Simulation summary

CaCu5-type LaCo5 ((0001) biaxial strain, ε = -1%) was studied in LDA, where its calculated band gap Eg equals 0.00 eV.
WN (F-43m) was studied in GGA-PBE, where its E_f equals 0.02 eV atom⁻¹. In experiments on WN (phase not stated), the formation enthalpy is -24 kJ/mol, or -0.124 eV/atom.
Within GGA-PBEsol, YInN2 (P4/mmm) is found to have a lowest optical-branch frequency at the BZ center (negative for an imaginary mode) of 113.7 cm-1.
Within HSE06, Cu2NiSe3 (P-6m2) (pressurized to 1.5 GPa) is found to have a highest spin moment of any atom of 1.381 Bohr magnetons.